Calculated properties

Within r²SCAN, the (113) surface plane of DyPdCd2 [Cmcm, No. 63] is found to have a work function of 4.03 eV.

Within r²SCAN, the (112) surface plane of LaPt5Ge2 [I4/mmm, No. 139] is found to have a work function of 4.06 eV.

The (010) surface plane of lanthanum monogermanide (LaGe) [Cmcm, No. 63] was studied in r²SCAN+rVV10, where its work function equals 2.18 eV.

Within r²SCAN, the (103) surface plane of gamma-SrRh2As2 is found to have a work function of 3.90 eV.

Within r²SCAN+rVV10, the (011) surface plane of La2Ni2Ag [Immm, No. 71] (NM calculation) is found to have a work function of 3.21 eV.

Within r²SCAN, the (10-11) surface plane of Zr2Ni3Si [P6_3/mmc, No. 194] (NM calculation) is found to have a work function of 3.62 eV.

The (132) surface plane of MnFe5Al6 [Cmmm, No. 65] was studied in r²SCAN, where its work function equals 4.70 eV.

Within r²SCAN, the (11-24) surface plane of NiAs-type AuSn is found to have a work function of 4.67 eV.

The (30-31) surface plane of CaRh3B2 [P6/mmm, No. 191] was studied in r²SCAN, where its work function equals 3.79 eV.

Within r²SCAN, the (001) surface plane of CeSnOS2 [P4/nmm, No. 129] is found to have a work function of 4.96 eV.

Within r²SCAN, the (311) surface plane of cubic Laves phase HfNi2 (NM calculation) is found to have a work function of 4.25 eV.

Within r²SCAN+rVV10, the (001) surface plane of La3RhBi [Pnma, No. 62] is found to have a work function of 2.47 eV.